First-principles data

formula; symmetry; functional; result
FePdSi2Y; I-4m2; r²SCAN; density of states within about 0.2 eV of the Fermi level 0.442 states/eV per atom
CHfSZr; P63mc; MS-PBEl; density of states within about 0.4 eV of the Fermi level 0.212 states/eV per atom